PBE run on InBNAs [R3m] finished: near-Fermi-level density of states (DOS, window half-width ≈ 0.2 eV) = 0.035 states/eV per atom
r2SCAN run on orthorhombic PtSi, under biaxial strain of +3% in the (001) plane finished: near-Fermi-level density of states (DOS, window half-width ≈ 0.2 eV) = 0.231 states/eV per atom
PBEsol run on SiC [Pmm2] finished: near-Fermi-level density of states (DOS, window half-width ≈ 0.2 eV) = 0.150 states/eV per atom
LDA run on TaMoSe2Te2 [#187] finished: near-Fermi-level density of states (DOS, window half-width ≈ 0.2 eV) = 0.569 states/eV per atom
LDA run on Ca2CuSbO4 [#123] finished: near-Fermi-level density of states (DOS, window half-width ≈ 0.2 eV) = 0.214 states/eV per atom
PBE run on RuTiAl2 [#225], lattice fixed to that of RuNiAl2 finished: near-Fermi-level density of states (DOS, window half-width ≈ 0.2 eV) = 0.921 states/eV per atom, mean Fermi velocity ⟨vF⟩ = 2.664 10⁵ m/s, spin polarization near EF = 60.15 %, maximum local spin moment = 0.319 Bohr magnetons
PBE run on hexagonal MoP, P = 5 GPa finished: near-Fermi-level density of states (DOS, window half-width ≈ 0.2 eV) = 0.387 states/eV per atom, mean Fermi velocity ⟨vF⟩ = 6.233 10⁵ m/s
SCAN run on W3Ta5 [P2/m], on the lattice of W3Mo5 finished: near-Fermi-level density of states (DOS, window half-width ≈ 0.2 eV) = 0.710 states/eV per atom
PBE run on MnAg3 [Cmmm] (remark: not the ground state) finished: near-Fermi-level density of states (DOS, window half-width ≈ 0.2 eV) = 0.466 states/eV per atom, mean Fermi velocity ⟨vF⟩ = 5.325 10⁵ m/s, spin polarization near EF = -38.65 %, maximum local spin moment = 3.743 Bohr magnetons
PBEsol run on Si4GeC2Sn [Pm] finished: near-Fermi-level density of states (DOS, window half-width ≈ 0.2 eV) = 0.262 states/eV per atom
PBEsol+SOC run on ReSSe [#160] finished: near-Fermi-level density of states (DOS, window half-width ≈ 0.2 eV) = 0.691 states/eV per atom, mean Fermi velocity ⟨vF⟩ = 3.396 10⁵ m/s
WC run on CrB4 [#71] finished: near-Fermi-level density of states (DOS, window half-width ≈ 0.2 eV) = 0.106 states/eV per atom
PBEsol run on AuCdSn2 [#164], (10-10)-plane biaxial strain: +3%, cell clamped out of plane finished: near-Fermi-level density of states (DOS, window half-width ≈ 0.2 eV) = 0.387 states/eV per atom, mean in-plane stress σ∥ (positive = tensile) = 3.410 GPa
rev-vdW-DF2 run on As [Pm-3m] (remark: doubtful) finished: near-Fermi-level density of states (DOS, window half-width ≈ 0.2 eV) = 0.419 states/eV per atom
PBEsol run on InGaNSb [R3m] finished: near-Fermi-level density of states (DOS, window half-width ≈ 0.2 eV) = 0.241 states/eV per atom
PW91 run on Mn3PtNi2Sb3 [#156], under biaxial strain of -3% in the (0001) plane finished: near-Fermi-level density of states (DOS, window half-width ≈ 0.2 eV) = 0.224 states/eV per atom, spin polarization near EF = 86.12 %, maximum local spin moment = 4.055 Bohr magnetons